Computed values

Calculations on the RhMnZr2 (110) surface (space group P4/mmm) (6.8 Å thick film) with HISS (remark: doubtful) yield a density of states within about 0.2 eV of the Fermi energy of 0.555 states/eV per atom.

Calculations on SnPbZn2Rb4 (space group Amm2) with MACE-MPA-0 (machine-learned potential) yield a VRH shear modulus G of 5.14 GPa, an E_Hill of 13.24 GPa, a Voigt-Reuss-Hill Poisson ratio ν_VRH of 0.288, a longitudinal wave velocity of the polycrystalline aggregate of 2.063 km s⁻¹, a polycrystalline shear wave velocity of 1.125 km s⁻¹ and a Debye temperature derived from elastic moduli of 108.5 K.

Calculations on Zn3Sr (space group Pmmn) with DFT (r2SCAN) yield an a of 4.284 angstrom, a cell length b of 6.918 angstrom and a length of lattice vector c of 6.019 angstrom.

Calculations on an O-for-N substitution (O_N) (site 1 of 3) in Nb3ZrCN3 (space group P3m1) (1 out of 12) with hybrid DFT (HSE06) yield a substitution energy E_sub of -1.3 eV.

Calculations on AgCuCs4As2 (space group C2/m) with vdW-DF2 yield an electron effective mass m* of 0.24 m_0.

Calculations on a Mg-for-Ti substitution (Mg_Ti) in CoIrTiSi (space group F-43m) (with 12.5% magnesium) with DFT (r2SCAN) (remark: not the ground state) yield an a of 5.929 angstrom, a mean dopant-site bond length (CN = 8) of 2.613 angstrom and a change in cell volume per atom of -0.242 %.

Calculations on Ag2AuSiSe4 (space group I-42m) with DFT-PBEsol yield a minimum optical phonon frequency ω_min at the Γ point (imaginary modes negative) of 23.69 cm⁻¹.

With PET-MAD-S 1.6 (machine-learned potential), we obtain for the PdPt3Hf2 (110) surface (space group P4mm) (4.8 Å thick film) a specific surface energy of 1.6 J/m2.

With DFT (r2SCAN), we obtain for a Pt-for-Co substitution (Pt_Co) in CuCoRhIr (space group P3m1) (1 out of 9) a density of states within about 0.4 eV of the Fermi energy of 0.762 states/eV per atom, a spin polarisation in the vicinity of the Fermi level of -12.42 %, a total magnetic moment per cell of 28.47 μ_B and a largest atomic spin magnetic moment of 2.139 μ_B.

Calculations on WNiIrCo (space group Ama2) with DFT-PBEsol yield a magnetization M of 0.1 Bohr magnetons per atom.

Calculations on the RbBrF2 (11-20) surface (space group R-3m) (4.6 Å thick film) with r²SCAN+D3(BJ) yield an IP of 6.8 eV.

Calculations on the MgS2 (11-20) surface (space group R-3m) (7.9 Å thick film) with DFT (LDA) (remark: doubtful: it includes the strain energy of another functional's geometry) yield a specific surface energy of 0.8 J/m2.

With SCAN, we obtain for the baddeleyite-type titanium dioxide (010) surface (space group P21/c) (4.9 Å thick film) a conduction band minimum below the vacuum level of 3.8 eV. As measured, TiO2 (phase not stated) has an electron affinity of 4.2 eV (approximate, solar cell photoanode).

With DFT-PBEsol, we obtain for neutral antisite Ti on the Al sublattice (Ti_Al) (site 4 of 6) in Al6Pt2TaTi3 (space group Imm2) (24-atom supercell, referenced to the pure elements) a defect formation enthalpy ΔHf of 0.8 eV.

Calculations on a Hf-for-Ti substitution (Hf_Ti) in AlNbTiC (space group P-3m1) (with 25% hafnium) with DFT-PBEsol yield a density of states within about 0.4 eV of the Fermi energy of 0.346 states/eV per atom.

With hybrid DFT (HSE06), we obtain for a neutral Zr vacancy in Hf3Zr3NiSb2 (space group P31m) (27-atom cell, from the pure elements) (remark: doubtful: it includes the strain energy of another functional's geometry) a defect formation enthalpy ΔHf of 3.4 eV.

Calculations on a neutral Zr vacancy (V_Zr) in ZrS2I2 (space group C2/m) (supercell of 30 atoms) with DFT (LDA) (remark: doubtful: the moment doesn't fit the electron count, so bands are partly filled on this k-mesh) yield a total magnetic moment per cell of 1.434 μ_B and a largest atomic spin magnetic moment of 0.403 μ_B.

Calculations on the ruthenium monoboride (010) surface (space group Immm) (9.8 Å thick film) with DFT (r2SCAN) yield a specific surface energy of 3.2 J/m2.

Calculations on the calcium stannate (110) surface (space group Cmcm) (6.0 Å thick film) with DFT (r2SCAN) yield a conduction band minimum below the vacuum level of 3.1 eV.

Calculations on Cd3ZnCa3 (space group Imm2) with DFT (r2SCAN) yield a density of 4.590 g cm⁻³, a mean distance to the closest neighbouring atom of 2.956 angstrom, an a of 3.828 angstrom, a cell length b of 4.873 angstrom, a length of lattice vector c of 20.28 angstrom and a mean nearest-neighbour (NN) distance of zinc for a coordination number of 2 of 2.727 angstrom.

Calculations on the VSiSb (100) surface (space group P4/nmm) (8.8 Å thick film) with DFT (LDA) yield a density of states within about 0.2 eV of the Fermi energy of 0.723 states/eV per atom, a spin polarisation in the vicinity of the Fermi level of -3.81 % and a largest atomic spin magnetic moment of 0.909 μ_B.

With r²SCAN+SOC, we obtain for the (10-10) surface of MgPd3Cu2 (space group P-3m1) (3.7 Å film) (remark: doubtful) a density of states within about 0.2 eV of the Fermi energy of 0.370 states/eV per atom.

With DFT (r2SCAN), we obtain for a Mn-for-Zn substitution (Mn_Zn) (site 3 of 4) in ordered Cd0.5Zn0.5Te (space group P1) (1 out of 8) a total magnetic moment per cell of 5 μ_B and a largest atomic spin magnetic moment of 4.509 μ_B.

Calculations on the (100) surface of V8Mo4Cr (space group C2/m) (8.5 Å film) with hybrid DFT (HSE06) (remark: doubtful: it includes the strain energy of another functional's geometry) yield a specific surface energy of 3.2 J/m2.

Calculations on the (10-10) surface of GaAl2P3 (space group P31m) (11.6 Å film) with DFT (r2SCAN) yield a specific surface energy of 0.9 J/m2.

Calculations on LaPdIn4 (space group P21/m) with r²SCAN+D3(BJ) yield a density of states within about 0.4 eV of the Fermi energy of 0.338 states/eV per atom.

Calculations on the WTaO4 (100) surface (space group Pmn21) (4.1 Å thick film) with DFT (r2SCAN) yield a specific surface energy of 1.8 J/m2.

Calculations on a neutral Sr-on-Ba antisite in BaSrZnAs2 (space group Cmc21) (30-atom cell, from the pure elements) with r²SCAN+D4 (remark: doubtful: it includes the strain energy of another functional's geometry) yield a defect formation enthalpy ΔHf of 0.2 eV.

Calculations on an Ir-for-Mo substitution (Ir_Mo) in Cr3Si-type trimolybdenum silicide (1 out of 24) with DFT (r2SCAN) yield a density of states within about 0.4 eV of the Fermi energy of 0.499 states/eV per atom.

Calculations on Cu substituting for Zn (site 2 of 3) in Zn2SiO4-V (space group Imma) (1 in 8) with DFT-PBEsol yield a total magnetic moment per cell of 1 μ_B and a largest atomic spin magnetic moment of 0.621 μ_B.

With r²SCAN+rVV10, we obtain for the (11-20) surface of TiPdGe (space group P63mc) (8.4 Å film) (remark: doubtful: it includes the strain energy of another functional's geometry) a specific surface energy of 2.0 J/m2.

With DFT-PBEsol, we obtain for the NiPdPtFe (100) surface (space group I-4m2) (5.7 Å thick film) a magnetization M of 1.2 Bohr magnetons per atom.